| formula | method | remark | bond dissociation energy at 0 K [eV] |
|---|---|---|---|
| cleavage of the HfCl3–SiH3 bond in gas-phase Hf(SiH3)Cl3 | r2SCAN-D4//ωB97X-D3(BJ) | not checked against measurements | 2.50 |